First-principles data

Formula & Symmetry & System & Theory & Remark & Result \\
\hline
rhombohedral ordered Mg0.2Cd0.2Hg0.6S & R3m, #160 & (11-20)-oriented surface, 8.3 Å thick film & PBEsol & - & EA 4.6 eV \\
monoclinic Cu2 La1 Mg1 Si2 & C2/m, #12 & neutral La vacancy defect (VLa), 24 atoms per supercell & PBEsol & doubtful: it relaxed to a cell whose proportions differ from the given one's by over 8% & average DOS within approximately ±0.4 eV of the Fermi level 0.375 states/eV per atom \\
Ni3Cu & C2/m & (010) surface, 3.7 Å film & PBEsol & - & E_vac − E_F 4.6 eV \\
monoclinic Al16 As5 P10 Si1 & Cc, #9 & two widely spaced dopants & HSE06 & - & theoretical largest spacing between adjacent energy levels near the Fermi level 2.014 eV; theoretical energy of the lowest unoccupied state relative to the highest occupied state 0.000 eV \\
tetragonal Cu1 Pt1 & I41/amd, #141 & (001)-oriented surface, 3.8 Å thick film & r²SCAN+SOC & - & E_vac − E_F 5.3 eV \\
rhombohedral ordered RhAsTe0.25Se0.75 & R3, #146 & - & r2SCAN & - & ΔE_f -0.6 eV atom⁻¹ \\
rhombohedral Au1 Ba1 Mg2 & R3m, #160 & (11-20)-oriented surface, 7.2 Å thick film & HSE06 & doubtful: it includes the strain energy of another functional's geometry & E_surf 0.6 J m-2 \\
tetragonal Cu1 Ti1 Zr1 & P4/nmm, #129 & (100)-oriented surface, 7.6 Å thick film & HISS & doubtful: it includes the strain energy of another functional's geometry & E_surf 2.2 J m-2 \\